C₇H₁₃N₃O₃ (P2₁) by r²SCAN+rVV10 shifted to the HSE06 gap -> optical absorption edge at 1 μm⁻¹ (direct transitions only) 6.55 eV, theoretical optical absorption onset relative to Eg 0.23 eV, optical absorption edge at 10 μm⁻¹ (direct transitions only) 6.69 eV, direct-transition absorption coefficient α(589 nm) 0.00 per μm, photovoltaic efficiency limit of a 0.5 μm film from direct optical transitions 0.0 %
lanthanum rhenium bromide La₄ReBr₅ (C2/m) by r²SCAN+rVV10 -> spectral extent of optical hyperbolicity 0.45 eV, mean imaginary dielectric constant ε₂ due to interband transitions at wavelengths of 800 to 2500 nm 1.9
Y-Rh-Ir-In compound Y₂RhIrIn₄ (Amm2) by DFT (r2SCAN) -> bulk resistivity times mean free path along the axis where the product is largest 17.0 ×10⁻¹⁶ Ω m²
Mg-Hf-Al compound Mg₂HfAl₅ (I4/mmm) by DFT (r2SCAN) -> interband part of Im ε(ω) at a photon energy of 3 eV 25, interband part of Im ε(ω) at a photon energy of 5 eV 5.1